[r2SCAN meta-GGA] LaYC4 (space group C2/m): nearest neighbours (C–C) = 1.29 Å, nearest neighbours (Y–C) = 2.46 Å, nearest neighbours (La–C) = 2.63 Å
[r2SCAN meta-GGA] La5InSn3 (space group No. 193): site moments (In) = 0.13 μB, site moments (Sn) = -0.05 μB
[r2SCAN+rVV10] La4BiAs2P (space group No. 10): mean Bader charge (La) = 1.65 e, mean Bader charge (Bi) = -1.48 e, mean Bader charge (As) = -1.69 e, mean Bader charge (P) = -1.75 e
[r2SCAN meta-GGA] Sr3Mg3Ga8 (space group No. 71): unscreened plasma energy of free electrons = 3.82 eV, least unscreened plasma energy over polarisations = 2.85 eV, lowest plasmon = 12.60 eV, sunlight absorbed by an opaque piece = 39 %, daylight through a 10 nm film = 15 %, width of hyperbolic range = 0.00 eV
[r2SCAN meta-GGA] ScPd7Te2 (space group No. 139): elastic constant (C11) = 142 GPa, elastic constant (C12) = 123 GPa, elastic constant (C13) = 119 GPa, elastic constant (C33) = 163 GPa, elastic constant (C44) = 60.4 GPa, elastic constant (C66) = 38.8 GPa
[r2SCAN meta-GGA] Co4ZnGa5 (space group P4/mmm): interband ε2 (0.5 eV) = 67, interband ε2 (0.75 eV) = 42, interband ε2 (1 eV) = 30, interband ε2 (1.25 eV) = 32, interband ε2 (1.5 eV) = 27, interband ε2 (2 eV) = 22
[r2SCAN+rVV10 shifted to the HSE06 gap] Na2BaNpCl8 (space group No. 10): refractive index at long wavelengths = 1.71, electronic permittivity = 2.91, refractive index at 589 nm = 1.74, birefringence at long wavelengths = 0.045, birefringence at 589 nm = 0.050, onset of direct absorption at 1 per μm = 3.56 eV
[r2SCAN meta-GGA] Sc8C3NSe3 (space group No. 166): resistivity times mean free path along worst axis = 60.8 ×10⁻¹⁶ Ω m²
[r2SCAN+U shifted to the HSE06 gap] Sr2Co(SeO3)3 (space group No. 2): onset of direct absorption at 1 per μm = 4.63 eV, calculated onset above band gap = 0.05 eV, onset of direct absorption at 10 per μm = 5.74 eV, direct absorption at 589 nm = 0.00 per μm, efficiency of an ideal solar cell 0.5 μm thick by direct absorption = 0.0 %
[r2SCAN meta-GGA] Eu2SiO4 (space group No. 62): magnetisation = 1.70 T; vs measured: saturation moment per atom = 1.71 μB (orthorhombic, powder, 0 K)
[r2SCAN meta-GGA] FePd (space group Pmma) (remark: metallic, and in good metals electrons carry most of the heat): bulk over shear modulus = 3.41, longitudinal sound speed = 4.96 km/s, transverse sound speed = 2.28 km/s, mean sound speed = 2.57 km/s, Debye temperature = 319 K, minimum lattice thermal conductivity = 0.92 W/(m K)
[r2SCAN meta-GGA] Ag8GaAl2 (space group No. 12): electrons per atom (filled shells, Al 3p) = 2.6, band centre from the Fermi level (filled shells, Al 3p) = -3.71 eV
[r2SCAN+rVV10] PbInPuBr6 (space group No. 163): volume = 37 Å³/atom
[r2SCAN meta-GGA] Zr6PdIn (space group No. 139): quadrupole coupling size (In) = 196 MHz, highest NQR line (In) = 32.7 MHz
[r2SCAN meta-GGA] Nb2Ru5GaSi2 (space group No. 127): plasma frequency = 2.99 eV, rms Fermi velocity = 4.19 ×10⁵ m/s, resistivity times mean free path = 24.3 ×10⁻¹⁶ Ω m², lowest plasma frequency = 1.45 eV, highest plasma frequency = 4.75 eV, resistivity times mean free path along best axis = 10.3 ×10⁻¹⁶ Ω m²
[r2SCAN meta-GGA] FeCu3 (space group No. 123): permittivity at 633 nm (ε1) = -11, permittivity at 633 nm (ε2) = 17